Computed values

compound; theory; remark; thermodynamic threshold (T = 0 K) [eV]
the gas-phase dissociative electron attachment e⁻ + Mo(tBu)F5 → Mo(tBu)F4 + F⁻; B2GP-PLYP-D3(BJ)//ωB97X-D3(BJ); not checked against measurements; -0.03
the gas-phase dissociative ionization e⁻ + Mg(vinyl)Cl → Mg(vinyl)⁺ + Cl + 2 e⁻; B2GP-PLYP-D3(BJ)//ωB97X-D3(BJ); not checked against measurements; 11.50
Fe⁺ + OH⁻ ion-pair channel in electron collisions with gas-phase Fe(OH); PBE0-D3(BJ)//ωB97X-D3(BJ); "not checked against measurements; a ground state's spin is unsure"; 9.59
the gas-phase dissociative electron attachment e⁻ + IrBr(CO)3 → Ir(CO)3⁻ + Br; r2SCAN-D4//ωB97X-D3(BJ); not checked against measurements; 0.74